Simulation summary

Formula	Symmetry	Functional	Remark	net magnetization [Bohr magnetons per atom]
NiPdH2	I4_1/amd, no. 141	r2SCAN meta-GGA	-	0.00
Mg6Al6Ge4S19	Pm, no. 6	r²SCAN+rVV10	-	0.00
Li5Nd9Ti16O48	Pm, no. 6	r2SCAN meta-GGA	4f moments left out	0.00
CsK2Au3Sb2	R-3m, no. 166	r²SCAN+rVV10	-	0.00
2H-CuScO2	P63/mmc	r2SCAN meta-GGA	-	0.00
AcCuO3	Pm-3m, no. 221	r2SCAN meta-GGA	-	0.00
SrCaAu2Bi	Amm2	r2SCAN meta-GGA	-	0.00
Sc2Ni2Sn	Immm, no. 71	r2SCAN meta-GGA	-	0.00